Computed values

Task: estimate the Tersoff (force field) result for zinc-blende Si0.5Ge0.5 (space group F-43m, no. 216) ((001) in-plane biaxial strain of +0.5%).
Answer: average volume per atom 21.4 Å^3/atom

Q: What does PET-MAD-S 1.6 (machine-learned potential) give for W4BS (space group I-4m2)?
A: The average volume per atom is 14.1 Å^3/atom.

Q: What does GGA-PBEsol give for Co3NiSiPb (space group P3m1, no. 156) (uniaxial [0001] strain of -1%)?
A: The average volume per atom is 12.7 Å^3/atom.

Q: What does GGA-PBE give for BiP (space group R3m, no. 160)?
A: The average volume per atom is 26.3 Å^3/atom.